{"formula": "TaMoNb4W6", "sg": "I4/mmm", "xc": "PET-MAD-S 1.6 (machine-learned potential)", "Hill shear modulus [GPa]": 67.12, "E_Hill [GPa]": 178.7, "Γ-point frequency of the computational cell's topmost phonon branch [cm-1]": 217.7, "excess enthalpy over a mechanical mixture of P4/mmm TaNb₂W₃ and P4/mmm MoNb₂W₃ [meV atom⁻¹]": -1.607, "Poisson's ratio (Voigt–Reuss–Hill average)": 0.331, "longitudinal acoustic velocity (polycrystalline average) [km s⁻¹]": 4.288}
{"formula": "IrVZr", "sg": "Imma, orthorhombic", "xc": "PET-OMat-S (machine-learned potential)", "Hill shear modulus [GPa]": 67.33, "E_Hill [GPa]": 180.3, "Poisson's ratio (Voigt–Reuss–Hill average)": 0.339, "longitudinal acoustic velocity (polycrystalline average) [km s⁻¹]": 4.974, "shear sound speed (polycrystalline) [km s⁻¹]": 2.455, "Debye temperature from elastic wave velocities [K]": 321.9}
{"formula": "InZn₂AgSe₄", "sg": "I4̄2m, tetragonal", "xc": "PBEsol", "Hill shear modulus [GPa]": 20.40, "E_Hill [GPa]": 54.92, "elastic tensor component C11 [GPa]": 75.13, "elastic tensor component C12 [GPa]": 50.40, "elastic tensor component C13 [GPa]": 51.44}
{"formula": "PdBaO₃", "sg": "P6₃mc, hexagonal", "xc": "MACE-MPA-0 (machine-learned potential)", "Hill shear modulus [GPa]": 28.34, "E_Hill [GPa]": 73.76, "elastic tensor component C11 [GPa]": 105.1, "elastic tensor component C12 [GPa]": 40.29, "elastic tensor component C13 [GPa]": 27.94, "elastic tensor component C33 [GPa]": 160.2}
{"formula": "AlCuAuHf", "sg": "F4̄3m, cubic", "xc": "MACE-MPA-0 (machine-learned potential)", "Hill shear modulus [GPa]": 31.51, "E_Hill [GPa]": 87.62, "elastic tensor component C11 [GPa]": 150.3, "elastic tensor component C12 [GPa]": 124.8, "elastic tensor component C44 [GPa]": 56.81, "Poisson's ratio (Voigt–Reuss–Hill average)": 0.391}
{"formula": "Mg₂Sb₂S₄BrCl", "sg": "Cm, monoclinic", "xc": "PET-OMAD-S (machine-learned potential)", "Hill shear modulus [GPa]": 23.26, "E_Hill [GPa]": 57.59, "Γ-point frequency of the computational cell's topmost phonon branch [cm-1]": 348.1, "excess enthalpy over a mechanical mixture of C2/m MgSbS₂Br and C2/m MgSbS₂Cl [meV atom⁻¹]": -1.619, "Poisson's ratio (Voigt–Reuss–Hill average)": 0.238, "longitudinal acoustic velocity (polycrystalline average) [km s⁻¹]": 4.115}
{"formula": "GaTl₂La₃", "sg": "P3̄m1, trigonal", "xc": "PET-MAD-S 1.6 (machine-learned potential)", "Hill shear modulus [GPa]": 6.85, "E_Hill [GPa]": 19.62, "elastic tensor component C11 [GPa]": 65.82, "elastic tensor component C12 [GPa]": 49.49, "elastic tensor component C13 [GPa]": 31.09, "elastic tensor component C33 [GPa]": 77.92}
{"formula": "In₄AsBi₃", "sg": "Pmm2, orthorhombic", "xc": "PBEsol", "Hill shear modulus [GPa]": 15.71, "E_Hill [GPa]": 41.60, "Γ-point frequency of the computational cell's topmost phonon branch [cm-1]": 192.2, "Poisson's ratio (Voigt–Reuss–Hill average)": 0.324, "longitudinal acoustic velocity (polycrystalline average) [km s⁻¹]": 2.970, "shear sound speed (polycrystalline) [km s⁻¹]": 1.516}
{"formula": "Zn₅S₄Se", "sg": "I4̄, tetragonal", "xc": "PET-OMAD-S (machine-learned potential)", "Hill shear modulus [GPa]": 32.19, "E_Hill [GPa]": 84.16, "elastic tensor component C11 [GPa]": 108.1, "elastic tensor component C12 [GPa]": 50.63, "elastic tensor component C13 [GPa]": 59.83, "elastic tensor component C33 [GPa]": 98.65}
{"formula": "ZnSiO3", "sg": "R3c", "xc": "MACE-MPA-0+D3(BJ) (machine-learned potential)", "Hill shear modulus [GPa]": 132.3, "E_Hill [GPa]": 333.6, "elastic tensor component C11 [GPa]": 475.3, "elastic tensor component C12 [GPa]": 191.8, "elastic tensor component C13 [GPa]": 113.2, "elastic tensor component C33 [GPa]": 352.7}
{"formula": "Cd₄SeSPo₂", "sg": "I4̄, tetragonal", "xc": "PET-MAD-S 1.6 (machine-learned potential)", "Hill shear modulus [GPa]": 13.12, "E_Hill [GPa]": 35.72, "Γ-point frequency of the computational cell's topmost phonon branch [cm-1]": 244.1, "excess enthalpy over a mechanical mixture of I4̄2d Cd₂SPo and I4̄2d Cd₂SePo [meV atom⁻¹]": 0.260, "Poisson's ratio (Voigt–Reuss–Hill average)": 0.361, "longitudinal acoustic velocity (polycrystalline average) [km s⁻¹]": 3.092}
{"formula": "GaNb₃C₂", "sg": "P6₃/mmc, hexagonal", "xc": "PET-OMAD-S (machine-learned potential)", "Hill shear modulus [GPa]": 106.0, "E_Hill [GPa]": 267.8, "elastic tensor component C11 [GPa]": 307.6, "elastic tensor component C12 [GPa]": 102.3, "elastic tensor component C13 [GPa]": 145.6, "elastic tensor component C33 [GPa]": 296.2}
{"formula": "Zn₃Ni₃Si", "sg": "R3̄m, rhombohedral", "xc": "HSE06", "Hill shear modulus [GPa]": 44.30, "E_Hill [GPa]": 120.5, "elastic tensor component C11 [GPa]": 241.1, "elastic tensor component C12 [GPa]": 115.2, "elastic tensor component C13 [GPa]": 89.67, "elastic tensor component C33 [GPa]": 220.5}
{"formula": "PtV₄", "sg": "C2/m, monoclinic", "xc": "MACE-MPA-0 (machine-learned potential)", "Hill shear modulus [GPa]": 74.56, "E_Hill [GPa]": 200.1, "Poisson's ratio (Voigt–Reuss–Hill average)": 0.342, "longitudinal acoustic velocity (polycrystalline average) [km s⁻¹]": 5.687, "shear sound speed (polycrystalline) [km s⁻¹]": 2.786, "Debye temperature from elastic wave velocities [K]": 388.5}
{"formula": "Mg₈SeSTe₆", "sg": "Pm, monoclinic", "xc": "PET-OMat-S (machine-learned potential)", "Hill shear modulus [GPa]": 13.38, "E_Hill [GPa]": 35.74, "Γ-point frequency of the computational cell's topmost phonon branch [cm-1]": 302.9, "excess enthalpy over a mechanical mixture of Pmn21 Mg₄STe₃ and Pmn21 Mg₄SeTe₃ [meV atom⁻¹]": 0.820, "Poisson's ratio (Voigt–Reuss–Hill average)": 0.336, "longitudinal acoustic velocity (polycrystalline average) [km s⁻¹]": 3.937}
{"formula": "SnLi₄SiS₆", "sg": "Cm, monoclinic", "xc": "SevenNet-0+D3(BJ) (machine-learned potential)", "Hill shear modulus [GPa]": 12.42, "E_Hill [GPa]": 33.32, "Poisson's ratio (Voigt–Reuss–Hill average)": 0.342, "longitudinal acoustic velocity (polycrystalline average) [km s⁻¹]": 4.521, "shear sound speed (polycrystalline) [km s⁻¹]": 2.216, "Debye temperature from elastic wave velocities [K]": 272.6}
{"formula": "NaGaPbO4", "sg": "I-4", "xc": "MACE-MPA-0 (machine-learned potential)", "Hill shear modulus [GPa]": 17.99, "E_Hill [GPa]": 47.50, "elastic tensor component C11 [GPa]": 70.55, "elastic tensor component C12 [GPa]": 33.11, "elastic tensor component C13 [GPa]": 36.28, "elastic tensor component C33 [GPa]": 49.55}
{"formula": "NaK₇Se₄", "sg": "P4̄3m, cubic", "xc": "PBEsol", "Hill shear modulus [GPa]": 8.00, "E_Hill [GPa]": 20.92, "Γ-point frequency of the computational cell's topmost phonon branch [cm-1]": 158.5, "excess enthalpy over a mechanical mixture of Fm3̄m Na₂Se and Fm3̄m K₂Se [meV atom⁻¹]": 15.63, "Poisson's ratio (Voigt–Reuss–Hill average)": 0.307, "longitudinal acoustic velocity (polycrystalline average) [km s⁻¹]": 3.469}
{"formula": "Sr₂SbBr", "sg": "R3̄m, rhombohedral", "xc": "PET-OMAD-S (machine-learned potential)", "Hill shear modulus [GPa]": 15.55, "E_Hill [GPa]": 38.51, "elastic tensor component C11 [GPa]": 48.24, "elastic tensor component C12 [GPa]": 18.46, "elastic tensor component C13 [GPa]": 14.03, "elastic tensor component C33 [GPa]": 35.31}
{"formula": "In₃SeS", "sg": "P2/m, monoclinic", "xc": "PET-OMAD-S (machine-learned potential)", "Hill shear modulus [GPa]": 16.03, "E_Hill [GPa]": 42.64, "Γ-point frequency of the computational cell's topmost phonon branch [cm-1]": 190.1, "excess enthalpy over a mechanical mixture of R3̄m In₃Se₂ and R3̄m In₃S₂ [meV atom⁻¹]": 4.581, "Poisson's ratio (Voigt–Reuss–Hill average)": 0.330, "longitudinal acoustic velocity (polycrystalline average) [km s⁻¹]": 3.211}
{"formula": "GeSn₃O₈", "sg": "Pmmm, orthorhombic", "xc": "r2SCAN", "Hill shear modulus [GPa]": 103.7, "E_Hill [GPa]": 267.9, "Poisson's ratio (Voigt–Reuss–Hill average)": 0.292, "longitudinal acoustic velocity (polycrystalline average) [km s⁻¹]": 7.251, "shear sound speed (polycrystalline) [km s⁻¹]": 3.929, "Debye temperature from elastic wave velocities [K]": 578.7}
{"formula": "rock-salt CaSe", "sg": "Fm-3m", "xc": "PET-OMAD-S (machine-learned potential)", "Hill shear modulus [GPa]": 32.33, "E_Hill [GPa]": 79.14, "elastic tensor component C11 [GPa]": 111.3, "elastic tensor component C12 [GPa]": 16.01, "elastic tensor component C44 [GPa]": 24.83, "Γ-point frequency of the computational cell's topmost phonon branch [cm-1]": 191.8}
{"formula": "Cr₇Mo", "sg": "I4/mmm, tetragonal", "xc": "PET-OMat-S (machine-learned potential)", "Hill shear modulus [GPa]": 111.4, "E_Hill [GPa]": 283.6, "elastic tensor component C11 [GPa]": 347.1, "elastic tensor component C12 [GPa]": 166.7, "elastic tensor component C13 [GPa]": 110.3, "elastic tensor component C33 [GPa]": 407.9}
{"formula": "elpasolite Cs2KAlF6", "sg": "Fm-3m", "xc": "r2SCAN", "Hill shear modulus [GPa]": 21.74, "E_Hill [GPa]": 55.86, "elastic tensor component C11 [GPa]": 78.43, "elastic tensor component C12 [GPa]": 25.73, "elastic tensor component C44 [GPa]": 19.11}
{"formula": "InScN₂", "sg": "C2/m, monoclinic", "xc": "PBEsol", "Hill shear modulus [GPa]": 115.0, "E_Hill [GPa]": 288.2, "Poisson's ratio (Voigt–Reuss–Hill average)": 0.253, "longitudinal acoustic velocity (polycrystalline average) [km s⁻¹]": 7.282, "shear sound speed (polycrystalline) [km s⁻¹]": 4.188}
{"formula": "AuAg2In", "sg": "P4/mmm", "xc": "PET-OMAD-S (machine-learned potential)", "Hill shear modulus [GPa]": 22.95, "E_Hill [GPa]": 63.98, "elastic tensor component C11 [GPa]": 124.3, "elastic tensor component C12 [GPa]": 98.61, "elastic tensor component C13 [GPa]": 84.23, "elastic tensor component C33 [GPa]": 122.3}
{"formula": "SrBrCl", "sg": "F4̄3m, cubic", "xc": "PET-OMAD-S (machine-learned potential)", "Hill shear modulus [GPa]": 10.23, "E_Hill [GPa]": 27.87, "Γ-point frequency of the computational cell's topmost phonon branch [cm-1]": 160.0, "excess enthalpy over a mechanical mixture of Fm3̄m SrCl₂ and Fm3̄m SrBr₂ [meV atom⁻¹]": 15.70, "Poisson's ratio (Voigt–Reuss–Hill average)": 0.362, "longitudinal acoustic velocity (polycrystalline average) [km s⁻¹]": 3.554}
{"formula": "NaLi3Te2", "sg": "P-4m2", "xc": "MACE-MPA-0 (machine-learned potential)", "Hill shear modulus [GPa]": 14.93, "E_Hill [GPa]": 36.27, "elastic tensor component C11 [GPa]": 41.87, "elastic tensor component C12 [GPa]": 8.98, "elastic tensor component C13 [GPa]": 11.64, "elastic tensor component C33 [GPa]": 42.27}
{"formula": "In₂PSb", "sg": "Pmc2₁, orthorhombic", "xc": "PET-OMat-S (machine-learned potential)", "Hill shear modulus [GPa]": 23.36, "E_Hill [GPa]": 59.71, "Poisson's ratio (Voigt–Reuss–Hill average)": 0.278, "Vickers hardness HV from an empirical formula [GPa]": 3.528, "longitudinal acoustic velocity (polycrystalline average) [km s⁻¹]": 3.864, "shear sound speed (polycrystalline) [km s⁻¹]": 2.143}
{"formula": "InPS₂Se₂", "sg": "P1, triclinic", "xc": "PET-OMAD-S (machine-learned potential)", "Hill shear modulus [GPa]": 10.13, "E_Hill [GPa]": 25.72, "Poisson's ratio (Voigt–Reuss–Hill average)": 0.269, "longitudinal acoustic velocity (polycrystalline average) [km s⁻¹]": 2.841, "shear sound speed (polycrystalline) [km s⁻¹]": 1.596, "Debye temperature from elastic wave velocities [K]": 179.4}
{"formula": "Hg₃Cd₄S₆Se", "sg": "R3m, rhombohedral", "xc": "Stillinger-Weber (force field)", "Hill shear modulus [GPa]": 31.90, "E_Hill [GPa]": 81.63, "elastic tensor component C11 [GPa]": 107.7, "elastic tensor component C12 [GPa]": 39.70, "elastic tensor component C13 [GPa]": 37.11, "elastic tensor component C33 [GPa]": 111.9}
{"formula": "Al₂In₂As₃Sb", "sg": "Cm, monoclinic", "xc": "SevenNet-l3i5 (machine-learned potential)", "Hill shear modulus [GPa]": 22.64, "E_Hill [GPa]": 59.61, "Poisson's ratio (Voigt–Reuss–Hill average)": 0.317, "Vickers hardness HV from an empirical formula [GPa]": 3.418, "longitudinal acoustic velocity (polycrystalline average) [km s⁻¹]": 4.262, "shear sound speed (polycrystalline) [km s⁻¹]": 2.208}